Relaxed structures from a DFT study of these cases:
- an O vacancy with added 2 H near the interface of SiO2 on the polar faces of 4H-SiC (model 3)
- an O vacancy near the interface of SiO2 on the polar faces of 4H-SiC (model 3)

They can include metastable forms and reference structures, such as a clean host or a free molecule. Learned potentials proposed many of the starting structures, and made any amorphous part.

A periodic cell (C91H10O61Si119, charge +2), relaxed in r2SCAN:
281
Lattice="11.0972 0 0 -0.4268 11.089 0 -0.2774 0.1456 26.3739" pbc="T T T"
C 4.12 4.505 0.602
C 3.282 7.488 0.575
C 0.048 0.055 0.735
C 8.039 0.794 0.655
C 5.036 1.529 0.695
C 1.97 2.186 0.749
C 10.14 3.013 0.718
C 7.133 3.77 0.653
C 1.163 5.221 0.742
C 6.321 6.713 0.749
C 5.512 9.652 0.664
C 9.306 5.966 0.774
C 0.342 8.172 0.784
C 8.52 8.986 0.811
C 2.422 10.412 0.83
Si 3.725 2.756 1.228
Si 9.781 1.263 1.256
Si 6.746 2.031 1.294
Si 0.737 3.498 1.327
Si 8.854 4.242 1.296
Si 5.854 4.986 1.29
Si 2.872 5.745 1.26
Si 8.04 7.205 1.327
Si 5.021 7.944 1.283
Si 4.197 10.887 1.271
Si -0.096 6.454 1.354
Si 2.039 8.658 1.36
Si 10.241 9.447 1.392
Si 7.182 10.188 1.35
Si 1.634 0.544 1.608
C 9.748 1.271 3.194
C 6.747 2.018 3.193
C 3.743 2.757 3.166
C 0.766 3.492 3.228
C 8.872 4.23 3.204
C 5.877 4.976 3.19
C 2.902 5.726 3.179
C -0.08 6.452 3.246
C 8.036 7.21 3.222
C 5.029 7.937 3.191
C 7.184 10.159 3.232
C 4.188 10.884 3.195
C 2.059 8.66 3.256
C 10.197 9.42 3.279
C 1.634 0.538 3.405
Si 6.322 0.293 3.836
Si 8.46 2.503 3.824
Si 5.458 3.25 3.811
Si 2.479 3.994 3.82
Si 10.584 4.728 3.848
Si 7.597 5.468 3.824
Si 4.604 6.21 3.821
Si 6.745 8.427 3.834
Si 3.765 9.163 3.849
Si 3.366 1.042 3.875
Si 0.331 1.785 3.895
Si 1.63 6.937 3.861
Si 9.747 7.689 3.866
Si 0.789 9.88 3.932
Si 8.9 10.647 3.859
C 6.334 0.284 5.744
C 8.468 2.499 5.74
C 5.475 3.242 5.726
C 2.493 3.985 5.739
C 7.609 5.461 5.735
C 4.618 6.204 5.732
C 6.755 8.417 5.743
C 3.362 1.032 5.773
C 0.351 1.774 5.789
C 10.602 4.724 5.757
C 1.641 6.937 5.765
C 9.752 7.68 5.769
C 3.773 9.162 5.756
C 0.793 9.889 5.816
C 8.9 10.636 5.766
Si 6.758 2.008 6.348
Si 5.899 4.97 6.343
Si 1.646 0.539 6.393
Si 9.746 1.271 6.378
Si 3.776 2.757 6.366
Si 0.79 3.498 6.378
Si 8.896 4.228 6.352
Si 2.919 5.706 6.368
Si -0.064 6.448 6.381
Si 8.041 7.185 6.358
Si 5.049 7.925 6.361
Si 2.075 8.656 6.397
Si 10.176 9.4 6.398
Si 7.19 10.138 6.364
Si 4.207 10.882 6.377
C 5.904 4.966 8.246
C 1.653 0.535 8.306
C 9.762 1.261 8.278
C 6.768 1.999 8.255
C 3.779 2.749 8.268
C 0.803 3.489 8.288
C 8.912 4.224 8.257
C 2.921 5.702 8.274
C -0.051 6.447 8.291
C 8.055 7.18 8.257
C 5.055 7.918 8.261
C 2.079 8.655 8.298
C 10.186 9.395 8.303
C 7.201 10.127 8.272
C 4.21 10.877 8.277
Si 7.196 3.735 8.842
Si 8.057 0.764 8.874
Si 5.055 1.518 8.882
Si 2.086 2.262 8.921
Si 10.194 2.985 8.88
Si 4.194 4.469 8.885
Si 1.222 5.21 8.918
Si 9.338 5.954 8.883
Si 6.349 6.695 8.863
Si 3.354 7.418 8.907
Si 0.375 8.17 8.931
Si 8.483 8.892 8.909
Si 5.491 9.639 8.885
Si 2.508 10.379 8.909
Si -0.482 11.118 8.909
C 7.203 3.738 10.728
C 8.074 0.755 10.791
C 5.061 1.517 10.8
C 10.202 2.969 10.799
C 4.188 4.466 10.79
C 1.22 5.198 10.844
C 9.359 5.949 10.795
C 6.36 6.698 10.751
C 3.355 7.408 10.821
C 8.497 8.874 10.833
C 5.501 9.635 10.784
C 2.52 10.377 10.817
C -0.465 11.105 10.841
C 2.099 2.259 10.859
C 0.387 8.174 10.861
Si 6.782 2.015 11.315
Si 8.912 4.224 11.324
Si 5.905 4.981 11.31
Si 1.68 0.521 11.428
Si 9.786 1.242 11.386
Si 8.059 7.133 11.44
Si 5.071 7.903 11.392
Si 7.211 10.107 11.402
Si 4.232 10.866 11.404
Si 3.818 2.764 11.483
Si 0.797 3.473 11.458
Si 2.921 5.689 11.463
Si -0.038 6.447 11.461
Si 2.11 8.658 11.468
Si 10.188 9.385 11.488
C 5.876 5.001 13.128
C 6.822 2.008 13.197
C 8.926 4.201 13.215
C 1.71 0.513 13.322
C 5.079 7.883 13.275
C 7.211 10.092 13.289
C 4.267 10.87 13.3
C 0.777 3.464 13.426
C 2.912 5.685 13.411
C -0.02 6.449 13.373
C 8.067 7.074 13.381
C 2.146 8.673 13.402
C 10.189 9.397 13.437
C 9.818 1.221 13.485
C 3.865 2.767 13.502
Si 8.523 2.485 13.574
Si 6.394 0.297 13.818
Si 3.45 0.992 13.94
Si 5.7 3.35 13.944
Si 10.56 4.752 13.93
Si 7.531 5.272 13.918
Si 4.654 6.162 13.883
Si 6.787 8.329 13.868
Si 0.474 1.709 13.962
Si 2.491 3.97 14.05
Si 1.68 6.969 14.036
Si 9.759 7.635 14.018
Si 3.908 9.147 13.984
Si 0.837 9.878 13.96
Si 8.846 10.576 14.049
C 6.913 4.051 15.324
O 6.495 0.537 15.425
O 10.137 4.935 15.508
O 4.752 6.01 15.512
H 9.757 7.654 15.499
O 6.748 8.25 15.492
O 3.386 0.764 15.579
O 4.267 9.155 15.622
O 0.922 10.042 15.614
H 7.665 3.335 15.706
O 2.174 3.9 15.698
O 1.699 7.175 15.673
O 8.522 10.673 15.679
O 0.965 1.526 15.842
H 6.472 4.47 16.218
Si 2.078 0.192 16.326
Si 5.601 8.764 16.52
Si 7.166 11.115 16.503
Si 1.36 2.95 16.743
Si 10.441 4.913 17.094
Si 4.633 6.134 17.12
O -0.093 3.39 17.297
Si 1.755 6.826 17.258
O 6.363 9.957 17.315
O 7.935 1.268 17.457
O 0.59 5.788 17.547
O 5.24 7.577 17.54
O 3.115 6.052 17.594
H 2.245 2.528 17.82
O 5.376 4.91 17.832
O 1.97 11.042 17.855
O 9.239 5.509 17.979
O 1.595 7.985 18.37
Si 7.563 1.758 18.948
O 6.961 3.258 18.972
Si 5.621 4.135 19.234
Si 9.459 6.272 19.436
O 10.337 7.652 19.415
Si 2.282 10.678 19.439
O 6.466 0.772 19.622
O 4.365 3.182 19.607
Si 0.72 8.25 19.743
O 3.63 9.762 19.679
O 8.944 1.7 19.785
O 7.984 6.688 19.919
O 0.958 9.859 19.93
O 2.866 1.033 20.153
O 10.247 5.145 20.308
O 5.841 5.238 20.388
O 5.651 7.897 20.39
Si 3.745 2.248 20.798
Si 6.598 6.627 20.755
Si 4.568 9.031 20.841
Si 6.196 0.651 21.233
O 1.167 7.588 21.16
Si 8.996 1.698 21.403
O 4.961 1.603 21.642
O 5.417 10.205 21.575
O 2.854 3.143 21.782
Si 10.248 4.524 21.809
O 7.536 1.211 21.947
O 9.368 3.177 21.89
O 3.573 8.307 21.872
O 10.081 0.654 21.971
O 2.752 5.781 22.075
O 6.991 6.554 22.327
Si 2.345 7.341 22.263
O 0.615 4.271 22.416
Si 2.217 4.356 22.634
O 9.483 5.61 22.693
O 8.768 9.632 23.248
Si 8.121 6.069 23.382
Si 9.507 11.064 23.427
O 1.994 7.634 23.851
O -0.116 11.061 24.088
O 2.617 4.274 24.215
O 8.622 7.284 24.303
O 9.02 0.827 24.441
O 7.6 4.981 24.422
Si 8.064 8.764 24.419
O 6.457 8.665 24.511
O 7.178 2.459 24.639
O 5.193 4.045 24.613
O 4.078 6.409 24.737
O 3.965 9.114 24.658
O 5.934 11.141 24.657
Si 3.168 7.74 25.029
Si 3.877 4.83 25.103
Si 7.589 1.01 25.171
Si 6.703 3.881 25.168
Si 5.377 9.7 25.177
Si 0.836 0.401 25.548
O 1.383 1.972 25.701
O 8.567 9.442 25.789
O 1.754 10.547 25.777
H 4.762 1.658 25.97
H 9.902 3.179 25.993
H 0.837 5.358 26.016
H 6.064 6.856 26.027
H 9.064 6.131 26.056
H 0.066 8.328 26.06

A periodic cell (C91H10O61Si119), relaxed in r2SCAN:
281
Lattice="11.0972 0 0 -0.4268 11.089 0 -0.2774 0.1456 26.3739" pbc="T T T"
C 4.114 4.508 0.6
C 3.268 7.493 0.575
C 0.034 0.06 0.735
C 8.026 0.798 0.658
C 5.024 1.534 0.689
C 1.955 2.191 0.742
C 10.125 3.019 0.716
C 7.125 3.774 0.659
C 1.15 5.227 0.735
C 6.308 6.717 0.747
C 5.501 9.655 0.663
C 9.293 5.973 0.774
C 0.328 8.179 0.779
C 8.505 8.991 0.808
C 2.41 10.417 0.829
Si 3.712 2.761 1.227
Si 9.768 1.27 1.262
Si 6.732 2.036 1.298
Si 0.722 3.504 1.326
Si 8.842 4.248 1.305
Si 5.844 4.99 1.295
Si 2.859 5.748 1.26
Si 8.026 7.21 1.329
Si 5.008 7.949 1.287
Si 4.184 10.892 1.272
Si -0.11 6.461 1.355
Si 2.025 8.664 1.363
Si 10.226 9.452 1.394
Si 7.169 10.192 1.356
Si 1.621 0.551 1.608
C 9.73 1.279 3.189
C 6.728 2.026 3.189
C 3.724 2.765 3.157
C 0.747 3.501 3.22
C 8.854 4.239 3.202
C 5.859 4.983 3.186
C 2.884 5.734 3.172
C -0.098 6.461 3.239
C 8.017 7.219 3.217
C 5.01 7.944 3.187
C 7.165 10.167 3.229
C 4.17 10.892 3.188
C 2.04 8.668 3.25
C 10.177 9.428 3.272
C 1.615 0.546 3.399
Si 6.303 0.302 3.84
Si 8.44 2.511 3.828
Si 5.439 3.258 3.813
Si 2.46 4.002 3.821
Si 7.578 5.477 3.828
Si 4.585 6.218 3.824
Si 6.726 8.435 3.838
Si 3.346 1.05 3.876
Si 0.312 1.795 3.897
Si 10.565 4.737 3.851
Si 1.61 6.946 3.863
Si 9.727 7.697 3.868
Si 3.745 9.172 3.851
Si 0.769 9.888 3.934
Si 8.88 10.655 3.863
C 6.308 0.295 5.736
C 8.443 2.51 5.73
C 5.45 3.254 5.716
C 2.469 3.996 5.729
C 10.577 4.735 5.748
C 7.585 5.473 5.727
C 4.594 6.215 5.724
C 6.73 8.428 5.735
C 3.748 9.174 5.748
C 3.338 1.044 5.763
C 0.326 1.785 5.779
C 1.616 6.948 5.756
C 9.726 7.691 5.758
C 0.768 9.899 5.806
C 8.876 10.647 5.757
Si 5.875 4.98 6.349
Si 1.621 0.551 6.395
Si 9.719 1.283 6.382
Si 6.732 2.021 6.353
Si 3.751 2.769 6.368
Si 0.763 3.51 6.381
Si 8.869 4.24 6.357
Si 2.894 5.718 6.369
Si -0.09 6.46 6.384
Si 8.016 7.197 6.362
Si 5.023 7.936 6.364
Si 2.049 8.668 6.4
Si 10.15 9.411 6.4
Si 7.165 10.15 6.368
Si 4.181 10.895 6.381
C 6.736 2.014 8.24
C 8.881 4.239 8.242
C 5.876 4.977 8.237
C 8.027 7.195 8.246
C 5.023 7.932 8.25
C 1.623 0.548 8.288
C 9.729 1.276 8.262
C 3.749 2.762 8.255
C 0.771 3.504 8.274
C 2.892 5.717 8.26
C -0.083 6.464 8.278
C 2.049 8.67 8.289
C 10.156 9.409 8.286
C 7.17 10.142 8.258
C 4.179 10.893 8.268
Si 8.022 0.782 8.881
Si 5.028 1.535 8.895
Si 2.054 2.277 8.915
Si 10.155 3 8.886
Si 7.17 3.744 8.855
Si 4.163 4.482 8.885
Si 1.19 5.228 8.91
Si 9.306 5.965 8.892
Si 6.319 6.709 8.862
Si 3.322 7.432 8.91
Si 0.342 8.187 8.933
Si 8.453 8.909 8.911
Si 5.46 9.654 8.885
Si 2.476 10.396 8.909
Si -0.517 11.134 8.911
C 7.174 3.747 10.723
C 6.327 6.716 10.733
C 8.025 0.773 10.766
C 5.03 1.537 10.793
C 2.059 2.279 10.834
C 10.158 2.987 10.775
C 4.151 4.481 10.772
C 1.185 5.228 10.819
C 9.321 5.96 10.783
C 3.317 7.423 10.814
C 0.353 8.194 10.847
C 8.465 8.898 10.818
C 5.461 9.65 10.769
C 2.484 10.394 10.809
C -0.51 11.131 10.807
Si 5.879 4.988 11.298
Si 1.63 0.537 11.404
Si 9.713 1.268 11.425
Si 6.76 2.032 11.375
Si 0.747 3.505 11.412
Si 8.877 4.228 11.38
Si 8.029 7.154 11.434
Si 5.038 7.918 11.386
Si 7.173 10.135 11.395
Si 4.199 10.889 11.407
Si 3.78 2.778 11.484
Si 2.886 5.698 11.464
Si -0.082 6.469 11.458
Si 2.071 8.675 11.474
Si 10.16 9.418 11.485
C 5.843 5.011 13.092
C 6.757 2.018 13.208
C 8.896 4.253 13.213
C 1.652 0.554 13.328
C 9.697 1.256 13.332
C 8.027 7.12 13.346
C 5.039 7.896 13.258
C 7.162 10.119 13.266
C 4.216 10.883 13.29
C 0.718 3.506 13.364
C 2.867 5.684 13.407
C -0.053 6.482 13.361
C 2.106 8.697 13.401
C 10.163 9.429 13.431
C 3.795 2.788 13.461
Si 0.292 1.748 13.625
Si 6.35 0.34 13.805
Si 6.756 8.362 13.835
Si 3.404 1.025 13.93
Si 5.648 3.361 13.946
Si 10.494 4.783 13.906
Si 7.494 5.3 13.92
Si 4.629 6.158 13.852
Si 2.424 3.944 14.048
Si 1.647 6.983 14.023
Si 9.716 7.671 13.994
Si 3.873 9.162 13.977
Si 0.803 9.918 13.995
Si 8.815 10.65 13.98
Si 8.288 2.708 14.118
C 6.965 3.966 15.162
O 6.444 0.501 15.429
H 8.87 2.314 15.425
O 10.189 4.982 15.512
O 4.739 6.017 15.476
H 9.71 7.676 15.475
O 6.726 8.253 15.46
O 3.407 0.785 15.553
O 4.242 9.136 15.618
O 0.989 10.07 15.636
O 8.499 10.682 15.623
O 2.108 3.794 15.683
O 1.708 7.163 15.668
H 7.112 3.835 16.225
Si 2.187 0.173 16.427
O 1.121 1.408 16.492
Si 5.587 8.743 16.498
Si 7.152 11.091 16.464
Si 1.415 2.956 16.927
Si 10.474 4.922 17.087
Si 4.678 6.084 17.076
Si 1.809 6.796 17.241
O 6.362 9.925 17.3
O -0.092 3.419 17.355
O 7.925 1.189 17.485
O 5.261 7.536 17.52
O 0.609 5.816 17.576
O 3.156 5.991 17.563
O 5.426 4.86 17.794
O 2.343 10.839 17.853
O 9.281 5.535 17.998
H 2.334 3.033 18.06
O 1.704 7.954 18.374
Si 7.582 1.7 18.953
O 7.006 3.21 18.983
Si 5.681 4.115 19.198
Si 9.549 6.289 19.433
O 10.427 7.669 19.429
Si 2.434 10.62 19.45
O 4.439 3.172 19.647
O 6.492 0.733 19.68
Si 0.825 8.245 19.723
O 8.967 1.654 19.794
O 3.747 9.703 19.802
O 1.068 9.85 19.92
O 8.094 6.707 19.978
O 2.961 0.994 20.153
O 5.928 5.233 20.34
O 10.331 5.172 20.332
O 5.77 7.892 20.45
Si 3.809 2.219 20.806
Si 6.689 6.596 20.76
Si 4.681 8.993 20.941
O 1.277 7.591 21.15
Si 6.242 0.631 21.288
Si 9.024 1.703 21.401
O 4.999 1.574 21.695
O 5.508 10.183 21.684
O 2.897 3.103 21.792
Si 10.302 4.522 21.811
O 9.396 3.191 21.868
O 10.107 0.666 21.993
O 7.577 1.228 21.987
O 3.702 8.228 21.964
O 2.792 5.744 22.093
O 7.04 6.467 22.344
Si 2.414 7.312 22.274
O 0.658 4.223 22.428
Si 2.259 4.315 22.636
O 9.565 5.595 22.74
O 8.739 9.645 23.247
Si 8.182 6.038 23.4
Si 9.497 11.067 23.436
O 2.001 7.619 23.849
O -0.129 11.035 24.102
O 2.649 4.245 24.223
O 8.633 7.289 24.3
Si 8.048 8.759 24.414
O 9.023 0.838 24.456
O 7.683 4.949 24.455
O 6.442 8.645 24.511
O 7.15 2.449 24.648
O 5.229 4.098 24.606
O 4.076 6.418 24.746
O 3.952 9.123 24.668
O 5.943 11.126 24.656
Si 3.161 7.743 25.036
Si 3.892 4.838 25.108
Si 7.585 1.007 25.179
Si 6.724 3.886 25.179
Si 5.372 9.694 25.181
Si 0.821 0.399 25.553
O 1.365 1.973 25.694
O 8.542 9.447 25.783
O 1.743 10.552 25.777
H 4.752 1.662 25.964
H 9.884 3.187 25.991
H 0.823 5.365 26.01
H 6.049 6.859 26.026
H 9.051 6.133 26.058
H 0.052 8.336 26.055

A periodic cell (C91H10O61Si119, charge +1, net moment 1 μB), relaxed in r2SCAN:
281
Lattice="11.0972 0 0 -0.4268 11.089 0 -0.2774 0.1456 26.3739" pbc="T T T"
C 4.122 4.502 0.602
C 3.283 7.485 0.574
C 0.049 0.053 0.733
C 8.039 0.792 0.655
C 5.037 1.527 0.695
C 1.971 2.184 0.748
C 10.141 3.01 0.718
C 7.134 3.767 0.654
C 1.165 5.218 0.741
C 6.322 6.71 0.748
C 5.513 9.649 0.663
C 9.307 5.963 0.773
C 0.344 8.169 0.783
C 8.521 8.985 0.81
C 2.422 10.409 0.827
Si 3.727 2.754 1.231
Si 9.783 1.261 1.26
Si 6.747 2.029 1.298
Si 0.738 3.495 1.33
Si 8.855 4.239 1.3
Si 5.856 4.983 1.293
Si 2.873 5.742 1.263
Si 8.042 7.202 1.328
Si 5.023 7.941 1.285
Si 4.197 10.885 1.273
Si -0.095 6.451 1.356
Si 2.041 8.655 1.362
Si 10.242 9.444 1.395
Si 7.184 10.185 1.353
Si 1.636 0.541 1.608
C 9.75 1.267 3.193
C 6.749 2.015 3.193
C 3.745 2.754 3.164
C 0.768 3.489 3.227
C 8.874 4.227 3.204
C 5.879 4.972 3.189
C 2.905 5.723 3.178
C -0.077 6.449 3.244
C 8.038 7.207 3.22
C 5.031 7.933 3.19
C 7.186 10.156 3.231
C 4.19 10.881 3.193
C 2.062 8.657 3.254
C 10.199 9.417 3.277
C 1.637 0.535 3.402
Si 6.325 0.29 3.84
Si 8.463 2.5 3.829
Si 5.461 3.247 3.816
Si 2.481 3.991 3.825
Si 7.599 5.464 3.828
Si 4.607 6.207 3.826
Si 6.748 8.424 3.838
Si 3.368 1.039 3.877
Si 0.333 1.782 3.899
Si 10.586 4.724 3.852
Si 1.632 6.934 3.864
Si 9.749 7.685 3.869
Si 3.767 9.16 3.852
Si 0.792 9.876 3.934
Si 8.902 10.644 3.863
C 6.337 0.281 5.742
C 8.471 2.495 5.738
C 5.478 3.239 5.725
C 2.496 3.981 5.737
C 7.612 5.457 5.734
C 4.622 6.2 5.731
C 6.759 8.414 5.741
C 3.365 1.029 5.77
C 0.354 1.769 5.787
C 10.604 4.719 5.755
C 1.644 6.933 5.763
C 9.754 7.676 5.765
C 3.776 9.159 5.754
C 0.796 9.885 5.812
C 8.904 10.633 5.764
Si 1.65 0.536 6.397
Si 9.748 1.268 6.386
Si 6.762 2.005 6.357
Si 3.779 2.753 6.371
Si 0.792 3.493 6.385
Si 8.898 4.223 6.361
Si 5.903 4.966 6.35
Si 2.922 5.702 6.372
Si -0.062 6.443 6.386
Si 8.045 7.181 6.363
Si 5.052 7.921 6.365
Si 2.078 8.652 6.4
Si 10.179 9.395 6.401
Si 7.194 10.136 6.37
Si 4.211 10.88 6.381
C 5.909 4.96 8.246
C 1.659 0.53 8.298
C 9.765 1.257 8.275
C 6.773 1.996 8.255
C 3.783 2.745 8.266
C 0.805 3.484 8.286
C 8.915 4.218 8.256
C 2.925 5.697 8.271
C -0.048 6.442 8.287
C 8.059 7.175 8.254
C 5.059 7.915 8.258
C 2.083 8.651 8.293
C 10.19 9.39 8.295
C 7.206 10.125 8.27
C 4.215 10.875 8.274
Si 8.062 0.763 8.89
Si 5.062 1.516 8.894
Si 2.09 2.258 8.923
Si 10.194 2.979 8.895
Si 7.202 3.729 8.857
Si 4.199 4.464 8.89
Si 1.224 5.204 8.919
Si 9.34 5.946 8.892
Si 6.353 6.69 8.867
Si 3.358 7.414 8.909
Si 0.378 8.165 8.931
Si 8.487 8.888 8.912
Si 5.496 9.637 8.887
Si 2.514 10.376 8.909
Si -0.478 11.113 8.913
C 7.206 3.735 10.736
C 6.364 6.695 10.748
C 8.08 0.755 10.793
C 5.072 1.516 10.8
C 10.203 2.962 10.8
C 4.191 4.462 10.788
C 1.222 5.193 10.838
C 9.359 5.938 10.791
C 3.359 7.403 10.817
C 8.501 8.871 10.827
C 5.505 9.632 10.78
C 2.528 10.371 10.811
C -0.459 11.1 10.819
C 2.103 2.255 10.854
C 0.393 8.167 10.853
Si 5.91 4.975 11.316
Si 1.68 0.513 11.416
Si 9.791 1.237 11.43
Si 6.8 2.016 11.361
Si 8.913 4.207 11.368
Si 8.066 7.128 11.438
Si 5.077 7.901 11.391
Si 7.217 10.112 11.402
Si 4.239 10.867 11.403
Si 3.824 2.757 11.486
Si 0.792 3.467 11.453
Si 2.923 5.683 11.462
Si -0.041 6.44 11.457
Si 2.114 8.653 11.466
Si 10.196 9.386 11.478
C 5.873 5.003 13.13
C 6.834 2.013 13.213
C 8.923 4.192 13.224
C 1.721 0.506 13.313
C 5.082 7.884 13.27
C 7.213 10.094 13.284
C 4.271 10.868 13.295
C 9.837 1.195 13.386
C 0.774 3.46 13.418
C 2.908 5.68 13.404
C -0.019 6.444 13.364
C 8.068 7.077 13.37
C 2.152 8.667 13.4
C 10.198 9.389 13.424
C 3.862 2.767 13.495
Si 6.399 0.316 13.814
Si 3.455 0.991 13.933
Si 0.451 1.693 13.893
Si 8.542 2.471 13.856
Si 5.713 3.342 13.947
Si 10.541 4.747 13.923
Si 7.54 5.263 13.914
Si 4.65 6.164 13.879
Si 6.795 8.333 13.857
Si 2.486 3.96 14.042
Si 1.675 6.962 14.026
Si 9.761 7.633 14.003
Si 3.915 9.15 13.981
Si 0.84 9.874 13.952
Si 8.864 10.591 14.014
C 6.852 4.121 15.345
O 6.472 0.503 15.431
O 10.175 4.96 15.515
O 4.69 6.062 15.518
H 9.759 7.657 15.484
O 6.755 8.242 15.484
O 3.39 0.758 15.574
O 4.279 9.158 15.62
O 0.931 10.036 15.608
O 2.172 3.896 15.694
O 1.682 7.164 15.669
O 8.538 10.693 15.651
O 0.974 1.509 15.881
H 7.54 3.469 15.89
H 6.298 4.654 16.095
Si 2.074 0.198 16.317
Si 5.62 8.775 16.51
Si 7.184 11.123 16.479
Si 1.366 2.939 16.741
Si 10.453 4.913 17.095
Si 4.611 6.171 17.125
O -0.078 3.396 17.312
Si 1.736 6.843 17.255
O 6.405 9.952 17.309
O 7.936 1.266 17.456
O 5.25 7.598 17.546
O 0.584 5.803 17.582
O 3.103 6.099 17.629
H 2.259 2.554 17.827
O 5.343 4.937 17.841
O 1.977 11.036 17.85
O 9.242 5.501 17.985
O 1.565 8.02 18.353
Si 7.552 1.764 18.933
O 6.943 3.262 18.958
Si 5.609 4.145 19.222
Si 9.46 6.27 19.433
O 10.326 7.658 19.431
Si 2.278 10.678 19.427
O 6.458 0.779 19.621
O 4.357 3.188 19.608
Si 0.711 8.263 19.738
O 3.623 9.756 19.681
O 8.928 1.714 19.786
O 7.984 6.682 19.922
O 0.953 9.871 19.94
O 2.867 1.03 20.152
O 10.246 5.149 20.318
O 5.841 5.233 20.392
O 5.653 7.897 20.396
Si 3.741 2.249 20.793
Si 6.597 6.623 20.753
Si 4.567 9.031 20.837
Si 6.19 0.655 21.228
O 1.173 7.595 21.151
Si 8.985 1.703 21.4
O 4.956 1.608 21.644
O 5.412 10.208 21.571
O 2.848 3.14 21.783
Si 10.245 4.524 21.814
O 9.363 3.178 21.899
O 3.579 8.304 21.876
O 10.072 0.658 21.968
O 7.529 1.211 21.95
O 2.745 5.78 22.074
O 6.991 6.551 22.328
Si 2.345 7.343 22.258
O 0.612 4.267 22.424
Si 2.214 4.353 22.634
O 9.485 5.607 22.706
O 8.77 9.633 23.247
Si 8.119 6.068 23.384
Si 9.504 11.068 23.424
O 1.994 7.633 23.848
O -0.118 11.066 24.085
O 2.618 4.272 24.215
O 8.619 7.284 24.303
O 9.017 0.826 24.44
O 7.597 4.981 24.425
Si 8.063 8.765 24.418
O 6.457 8.667 24.506
O 7.178 2.459 24.64
O 5.193 4.043 24.614
O 4.077 6.407 24.734
O 3.965 9.112 24.658
O 5.932 11.141 24.659
Si 3.168 7.737 25.029
Si 3.877 4.828 25.105
Si 7.588 1.009 25.174
Si 6.702 3.879 25.172
Si 5.377 9.7 25.179
Si 0.835 0.4 25.548
O 1.384 1.97 25.699
O 8.566 9.442 25.788
O 1.753 10.546 25.774
H 4.763 1.656 25.97
H 9.904 3.176 25.993
H 0.839 5.355 26.016
H 6.065 6.852 26.026
H 9.066 6.127 26.056
H 0.067 8.325 26.059
